First-principles data

(101) surface of α-cristobalite SiO2 with 4.9 Q³ silanols/nm², band of the bend of OH bonded to Si (mixed with the bend of CH bonded to two C and Hf; Si-O stretch of O bonded to Hf and Si; the higher in wavenumber of 2 such; one mode per cell) at the reacting site after the step O-H* + Hf(MeCp)2Me(OMe) → O-Hf(MeCp)2(OMe)* + CH4, cell covering 1.6 square nanometres by PBEsol (remark: not checked against measurements; another conformer than in r2SCAN+rVV10; the product may have lower forms) => infrared intensity (per cell, field normal to the surface) 45 km/mol